DFT results

## monoclinic AgInZrSe$_3$ in P2$_1$/m, no. 11
r2SCAN+rVV10 results
elastic stiffness C11: 43.1 GPa
elastic stiffness C12: 25.5 GPa
elastic stiffness C13: 32.6 GPa
elastic stiffness C22: 80.9 GPa
elastic stiffness C23: 27.0 GPa
elastic stiffness C33: 64.1 GPa

## cubic ScZrCoRu in F$\bar{4}$3m, no. 216
r²SCAN results
imaginary dielectric function ε$_2$ (interband only) at 3 eV: 20
imaginary dielectric function ε$_2$ (interband only) at 5 eV: 14

## monoclinic Sr$_2$Zn$_3$Al$_2$ in C2/m, no. 12
r²SCAN results
elastic stiffness C46: -0.9 GPa

## monoclinic La$_3$Al$_2$Si$_2$ in C2/m, no. 12
r²SCAN results
principal EFG component V$_{zz}$ at the Al site: 0.35 ×10²¹ V/m²
η$_Q$(Al): 0.70
size of the Al NMR quadrupolar coupling C$_Q$: 1.26 MHz
maximum aluminum nuclear quadrupole resonance (NQR) frequency: 0.350 MHz
principal EFG component V$_{zz}$ at the Si site: 2.77 ×10²¹ V/m²
η$_Q$(Si): 0.86